Simulation summary

formula & symmetry & system & theory & result \\
\hline
ZrAuAl & F$\bar{4}$3m & - & GGA-PBEsol & lowest Γ-point phonon frequency excluding acoustic modes (imaginary reported as negative) 194.1 cm^-1 \\
In$_2$AlBSb$_4$ & Amm2 & - & HSE & lowest Γ-point phonon frequency excluding acoustic modes (imaginary reported as negative) 38.24 cm^-1 \\
InGa$_4$P$_2$As$_3$ & I$\bar{4}$m2 & - & GGA-PBEsol & lowest Γ-point phonon frequency excluding acoustic modes (imaginary reported as negative) 57.62 cm^-1 \\
ZnCd2 & Fm-3m & - & GGA-PBEsol & lowest Γ-point phonon frequency excluding acoustic modes (imaginary reported as negative) 99.82 cm^-1; EPC constant λ 0.385; electronic mean free path ℓ at room temperature 17.23 nm \\
TaW$_2$MoP$_4$ & P3m1 & - & GGA-PBEsol & lowest Γ-point phonon frequency excluding acoustic modes (imaginary reported as negative) 99.34 cm^-1; phonon-limited in-plane resistivity ρ$_{ab}$ at room temperature 18.55 μΩ cm; 300 K lattice-scattering resistivity along c 14.30 μΩ cm; EPC constant λ 0.314; electronic mean free path ℓ at room temperature 8.016 nm \\
K$_2$RhO$_2$F & P$\bar{3}$m1 & - & r²SCAN & lowest Γ-point phonon frequency excluding acoustic modes (imaginary reported as negative) 103.7 cm^-1; Tr(κ$_L$)/3 at room temperature 10.99 W/m-K; phonon thermal conductivity perpendicular to the c-axis at room temperature 13.88 W/m-K; c-axis lattice thermal conductivity at room temperature 5.227 W/m-K; direction-averaged lattice contribution to the thermal conductivity at room temperature with every element isotopically pure 11.13 W/m-K \\
L12 CoPd$_3$ & - & - & HSE & lowest Γ-point phonon frequency excluding acoustic modes (imaginary reported as negative) 127.4 cm^-1 \\
InAu2Bi & Pm & at 2 GPa & GGA-PBEsol & lowest Γ-point phonon frequency excluding acoustic modes (imaginary reported as negative) 28.53 cm^-1 \\
Mg$_2$CdZnS$_4$ & P$\bar{4}$m2 & - & r2SCAN+D4 & lowest Γ-point phonon frequency excluding acoustic modes (imaginary reported as negative) 54.81 cm^-1; direction-averaged optical dielectric constant 4.535; directionally averaged long-wavelength refractive index 2.130; n$_e$ − n$_o$ -0.015 \\
Nb$_7$Ir & I4/mmm & - & GGA-PBEsol & lowest Γ-point phonon frequency excluding acoustic modes (imaginary reported as negative) 119.0 cm^-1 \\
Sr$_2$Sb$_2$O$_7$ weberite & - & - & GGA-PBEsol & lowest Γ-point phonon frequency excluding acoustic modes (imaginary reported as negative) 57.45 cm^-1; direction-averaged optical dielectric constant 4.119; directionally averaged long-wavelength refractive index 2.030 \\
SrAuP & P$\bar{6}$m2 & - & AM05 & lowest Γ-point phonon frequency excluding acoustic modes (imaginary reported as negative) 98.15 cm^-1 \\
antifluorite Ca$_2$Sn & - & - & PET-OMat-S (machine-learned potential) & lowest Γ-point phonon frequency excluding acoustic modes (imaginary reported as negative) 139.2 cm^-1; Tr(κ$_L$)/3 at room temperature 4.574 W/m-K; direction-averaged lattice contribution to the thermal conductivity at room temperature with every element isotopically pure 4.683 W/m-K \\
AgCuZnSiSe$_4$ & I$\bar{4}$ & +1% biaxial strain in the (100) plane, other dimensions held & PET-MAD-S 1.6 (machine-learned potential) & lowest Γ-point phonon frequency excluding acoustic modes (imaginary reported as negative) 48.60 cm^-1 \\
Ba2AuAs & Fm-3m & - & r²SCAN & lowest Γ-point phonon frequency excluding acoustic modes (imaginary reported as negative) 56.50 cm^-1; Tr(κ$_L$)/3 at room temperature 1.004 W/m-K; direction-averaged lattice contribution to the thermal conductivity at room temperature with every element isotopically pure 1.005 W/m-K \\
Ga$_3$AlN$_3$As & P3m1 & - & MACE-MPA-0 (machine-learned potential) & lowest Γ-point phonon frequency excluding acoustic modes (imaginary reported as negative) 64.17 cm^-1 \\